Sc2HfRu3Si3 (Amm2, #38) by DFT-PBEsol -> bulk modulus B 185 GPa
Y6InSnC2 (Fm-3m, #225) by DFT-PBEsol -> bulk modulus B 87 GPa